First-principles data

1. BeCoNiGe (F-43m), (110) surface, 7.7 Å film: MACE-MPA-0 (machine-learned potential) E$_{surf}$ 1.33 J/m^2